compound; space group; case; method; remark; result
zircon (ZrSiO4); -; selenium substituting for oxygen (SeO); r2SCAN with HSE06 band edges; such peaks were too low in GaN; free-to-bound emission peak (radiative electron capture, initial q = +3) 3.34 eV
ordered Ga0.125Al0.875N; Cm, #8; silver substituting for aluminum (AgAl), ordered compound, not a random alloy, Wyckoff site 2a, 4 × N at d_avg = 1.90 Å; r2SCAN with HSE06 band edges; such peaks were too low in GaN; PL peak position for radiative hole capture by the -2 charge state 2.15 eV
rutile magnesium difluoride; P42/mnm, #136; niobium substituting for magnesium (NbMg); r2SCAN with HSE06 band edges; "an unsure finite-size correction; such peaks were too low in GaN"; free-to-bound emission peak (radiative electron capture, initial q = +2) 3.63 eV
YAG (yttrium aluminium garnet); -; strontium substituting for aluminum (SrAl), Wyckoff 16a site, 6-fold coordinated by O, mean neighbour distance 1.92 Å; r2SCAN with HSE06 band edges + a polaron self-interaction correction; "a charge may not be stable; such peaks were too low in GaN; this method missed its lab check on levels"; free-to-bound emission peak (radiative electron capture, initial q = 0) 3.48 eV
PbZrO3; Pbam; Mn on Zr's site; r2SCAN with HSE06 band edges; "such peaks were too low in GaN; this method missed its lab check on levels"; free-to-bound emission peak (radiative electron capture, initial q = 0) 0.75 eV
ordered Hf0.5Zr0.5O2; P-1, #2; calcium substituting for zirconium (CaZr), ordered alloy; r2SCAN with HSE06 band edges + a polaron self-interaction correction; "a charge may not be stable; such peaks were too low in GaN"; free-to-bound emission peak (radiative electron capture, initial q = -1) 3.05 eV
Zn2SnO4; P4122; Pt on Sn's site; r2SCAN with HSE06 band edges; "the carriers may be the host's own; a charge may not be stable; such peaks were too low in GaN"; free-to-bound emission peak (radiative electron capture, initial q = +1) 1.72 eV
cubic scandium sesquioxide; -; vanadium substituting for scandium, 24d site, 6-fold O coordination, mean distance 2.12 Å; r2SCAN with HSE06 band edges; "such peaks were too low in GaN; this method missed its lab check on levels"; free-to-bound emission peak (radiative electron capture, initial q = +1) 1.88 eV
2H-molybdenum(IV) selenide; -; titanium interstitial (Ti_i); r2SCAN+rVV10 with HSE06 band edges; "a lower state may be missing; such peaks were too low in GaN"; PL peak position for radiative hole capture by the +1 charge state 0.87 eV
cristobalite-like germanium(IV) selenide; I-42d, #122; palladium substituting for germanium (PdGe); r2SCAN+rVV10 with HSE06 band edges; such peaks were too low in GaN; free-to-bound emission peak (radiative electron capture, initial q = 0) 1.25 eV
MgZn3Se4; P-43m; interstitial W, an ordered alloy; r2SCAN with HSE06 band edges; "a lower state may be missing; such peaks were too low in GaN"; PL peak position for radiative hole capture by the +1 charge state 1.26 eV
fluorite ceric oxide; -; nickel substituting for cerium (NiCe); r2SCAN with HSE06 band edges; "such peaks were too low in GaN; this method missed its lab check on levels"; PL peak position for radiative hole capture by the -2 charge state 1.28 eV
B-Nb2O5; C2/c; interstitial Ar; r2SCAN with HSE06 band edges; "a lower state may be missing; the carriers may be the host's own; the guest may have taken a host atom's site; such peaks were too low in GaN"; free-to-bound emission peak (radiative electron capture, initial q = +3) 1.50 eV
zinc-blende ZnS; F-43m; Rh on Zn's site; r2SCAN with HSE06 band edges; such peaks were too low in GaN; PL peak position for radiative hole capture by the -1 charge state 1.98 eV
zinc-blende CdS; F-43m; Pd on Cd's site; r2SCAN with HSE06 band edges; such peaks were too low in GaN; free-to-bound emission peak (radiative electron capture, initial q = +1) 1.06 eV
stibnite diantimony trisulfide; Pnma, #62; gallium substituting for antimony (GaSb), Wyckoff position 4c, coordinated by 5 S at an average distance of 2.70 Å; r2SCAN+rVV10 with HSE06 band edges; "a lower state may be missing; such peaks were too low in GaN"; PL peak position for radiative hole capture by the -2 charge state 0.67 eV
Aurivillius-phase strontium bismuth tantalum oxide; Cmc21, #36; cadmium substituting for tantalum (CdTa); r2SCAN with HSE06 band edges; such peaks were too low in GaN; free-to-bound emission peak (radiative electron capture, initial q = 0) 1.04 eV
ordered ZnSe0.25S0.75; P-43m, #215; niobium substituting for zinc (NbZn), ordered alloy; r2SCAN with HSE06 band edges; such peaks were too low in GaN; free-to-bound emission peak (radiative electron capture, initial q = +2) 1.98 eV
ZnTe; F-43m; vanadium (V, which isn't a vacancy) on Zn's site; r2SCAN+rVV10 with HSE06 band edges; "such peaks were too low in GaN; this method missed its lab check on levels"; free-to-bound emission peak (radiative electron capture, initial q = +1) 1.29 eV
ordered In0.25Al0.75As; P-43m, #215; carbon interstitial (C_i), ordered alloy; r2SCAN with HSE06 band edges; "a lower state may be missing; such peaks were too low in GaN"; free-to-bound emission peak (radiative electron capture, initial q = +1) 0.75 eV
ordered Mg0.5Zn0.5Se; P-4m2, #115; arsenic substituting for zinc (AsZn), ordered alloy; r2SCAN+rVV10 with HSE06 band edges; such peaks were too low in GaN; PL peak position for radiative hole capture by the 0 charge state 0.94 eV
ordered Ga0.75Al0.25P; P-43m, #215; antimony substituting for aluminum (SbAl), ordered alloy; r2SCAN with HSE06 band edges; such peaks were too low in GaN; free-to-bound emission peak (radiative electron capture, initial q = +2) 0.96 eV
Al2SbAs; P-4m2; H on Sb's site, an ordered alloy; r2SCAN+rVV10 with HSE06 band edges; such peaks were too low in GaN; free-to-bound emission peak (radiative electron capture, initial q = +2) 0.44 eV
cubic strontium titanium trioxide; -; rhenium substituting for strontium (ReSr); r2SCAN with HSE06 band edges; "an unsure finite-size correction; such peaks were too low in GaN"; free-to-bound emission peak (radiative electron capture, initial q = +5) 0.95 eV